{"formula": "Fe₂Pt₅Ni₃", "sg": "No. 12", "xc": "EAM (force field)", "atomic volume [Å^3/atom]": 12.7}
{"formula": "BaMn₂F₆", "sg": "No. 162", "case": "in the unit cell of PbMn₂F₆", "xc": "HSE06", "total magnetic moment per atom [Bohr magnetons per atom]": 1.11}
{"formula": "Sb₂InSn", "sg": "No. 123", "case": "ε_biax = -3% in the (001) plane", "xc": "r2SCAN", "a-axis lattice constant [Å]": 4.185, "c [Å]": 6.175, "ρ [g/cm³]": 7.327, "⟨dNN⟩ [Å]": 2.959, "shortest In nearest-neighbour distance [Å]": 2.959, "maximum first-shell bond length around indium [Å]": 3.087}
{"formula": "Mo4Cr3WMn4Mg4", "sg": "P-43m", "xc": "TM", "remark": "doubtful", "total magnetic moment per atom [Bohr magnetons per atom]": 0.74}
{"formula": "Cr₂S₃Se", "sg": "No. 156", "case": "ε_biax = +1% in the (0001) plane", "xc": "rev-vdW-DF2", "strain-induced change in total energy [meV/atom]": 2.317, "mean in-plane stress (negative in compression) [GPa]": 2.266}
{"formula": "Sc2In2N3F3", "sg": "C2", "xc": "PET-MAD-S 1.6+D3(BJ) (machine-learned potential)", "lowest ω_opt(Γ) (< 0 if imaginary) [cm⁻¹]": 113.2}
{"formula": "Ga2AlAsSe3", "sg": "Cm", "xc": "LAK", "computed VBM–CBM gap [eV]": 1.14}
{"formula": "SrCa₂YTe₄", "sg": "No. 10", "xc": "AM05", "electronic density of states near the Fermi level (within about 0.2 eV) [states/eV per atom]": 0.313}
{"formula": "CdGaAlSe3Te", "sg": "P1", "xc": "LDA", "remark": "doubtful: it includes the strain energy of another functional's geometry", "ΔEf [eV per atom]": -0.56}
{"formula": "HgSnSTe", "sg": "P4/mmm", "case": "at 2 GPa", "xc": "r2SCAN", "electronic density of states near the Fermi level (within about 0.2 eV) [states/eV per atom]": 0.232, "Fermi velocity averaged over the Fermi surface [10⁵ m/s]": 8.452}
{"formula": "Na₃ClBr₂", "sg": "No. 164", "xc": "HSE06", "ΔEf [eV per atom]": -1.81}
{"formula": "Mg₂ScWO₆", "sg": "No. 146", "case": "ordered R3 structure with 100% unlike-atom pairs", "xc": "PBEsol", "atomic volume [Å^3/atom]": 10.9}
{"formula": "Sb₃Al₅PAs₇", "sg": "No. 160", "xc": "PBEsol", "electronic density of states near the Fermi level (within about 0.4 eV) [states/eV per atom]": 0.228}
{"formula": "Hf₃Fe", "sg": "No. 223", "xc": "r2SCAN+rVV10", "remark": "not the ground state", "total magnetic moment per atom [Bohr magnetons per atom]": 0.26}
{"formula": "ZrFeCo4", "sg": "F-43m", "case": "-3.6% biaxial strain in the (001) plane, other dimensions held", "xc": "CHGNet 0.3.0 (machine-learned potential)", "strain-induced change in total energy [meV/atom]": 36.47, "mean in-plane stress (negative in compression) [GPa]": -14.41}
{"formula": "post-aragonite CaCO3", "sg": "Pmmn", "case": "at 2 GPa", "xc": "rSCAN", "remark": "doubtful", "conduction-band effective mass [m₀]": 1.78}
{"formula": "Se₂S", "sg": "No. 4", "case": "at 2 GPa", "xc": "rev-vdW-DF2", "remark": "doubtful", "harmonic mean of the directional hole effective masses [m₀]": 0.472}
{"formula": "InMgSb", "sg": "No. 160", "xc": "SOGGA", "atomic volume [Å^3/atom]": 26.5}
{"formula": "YRh₄Si₆", "sg": "No. 121", "xc": "r2SCAN", "ρ [g/cm³]": 6.271, "⟨dNN⟩ [Å]": 2.387, "a-axis lattice constant [Å]": 6.385, "c [Å]": 8.691, "mean bond length between the Rh site and its 8 nearest neighbours [Å]": 2.525}
{"formula": "Ta₄W₂Mo₃", "sg": "No. 164", "xc": "HSE06", "electronic density of states near the Fermi level (within about 0.2 eV) [states/eV per atom]": 0.496}
{"formula": "La₂Pt₈NiPd", "sg": "No. 191", "case": "+2% biaxial strain parallel to (101̄0), zero out-of-plane strain", "xc": "PBEsol", "electronic density of states near the Fermi level (within about 0.4 eV) [states/eV per atom]": 0.762, "strain-induced change in total energy [meV/atom]": 18.83, "mean in-plane stress (negative in compression) [GPa]": 7.949}
{"formula": "Ge₃N", "sg": "No. 65", "xc": "rev-vdW-DF2", "ΔEf [eV per atom]": 0.50}
{"formula": "SrCaN4", "sg": "C2", "case": "at 8 GPa", "xc": "optB88-vdW", "electronic density of states near the Fermi level (within about 0.2 eV) [states/eV per atom]": 0.412}
{"formula": "KH₂PO₃Se", "sg": "No. 8", "case": "+1.2% [100]/[010] shear strain", "xc": "HSE06@PBE", "computed minimum vertical band gap [eV]": 5.184}
{"formula": "Ge₂H₂Cl₄", "sg": "No. 14", "xc": "OFR2", "computed minimum vertical band gap [eV]": 4.183}
{"formula": "MgTaIr2", "sg": "P4/mmm", "xc": "HSE06", "electronic density of states near the Fermi level (within about 0.2 eV) [states/eV per atom]": 0.451, "Fermi velocity averaged over the Fermi surface [10⁵ m/s]": 5.897}
{"formula": "In₈Pb₃", "sg": "No. 12", "xc": "PET-OMAD-S (machine-learned potential)", "remark": "doubtful: it relaxed to a cell whose proportions differ from the given one's by over 8%", "lowest ω_opt(Γ) (< 0 if imaginary) [cm⁻¹]": 23.01}
{"formula": "Co2AlGe", "sg": "Fm-3m", "xc": "PBEsol", "elastic-constant Debye temperature TD [K]": 497.3}
{"formula": "BeGa₂Te₄", "sg": "No. 82", "case": "ε_biax = +2% in the (001) plane", "xc": "GLLB-SC", "remark": "doubtful: the result may have an error that comes from the set-up or the analysis", "harmonic mean of the directional hole effective masses [m₀]": 0.331}
{"formula": "TlNbO4", "sg": "P2/c", "xc": "HSE06", "remark": "doubtful", "harmonic mean of the directional hole effective masses [m₀]": 1.386}
{"formula": "CsPdO6Br", "sg": "P312", "case": "+2.25% biaxial strain in the (11-20) plane", "xc": "HSE06", "(112̄0) out-of-plane strain [%]": -1.178}
{"formula": "Pb₄SnSeTe₄", "sg": "No. 139", "xc": "r2SCAN", "ΔEf [eV per atom]": -0.47}